Simulation summary

a free-standing slab model of the anatase (I41/amd) TiO2 (101) surface containing 6 cation layers (2×1 cell with bare faces: 1 Ca substituted for Ti, 1 V_O, 39 Å² cell, dopant layer = 2nd cation layer from the surface) was studied in PBEsol on r2SCAN+rVV10 geometries (remark: not checked against measurements), where its solution energy (taking up rock-salt CaO and giving off rutile TiO2) equals 1.219 eV per Ca and its change in vacuum-level discontinuity on dopant incorporation (surface near the dopants minus remote surface) equals -0.03 eV.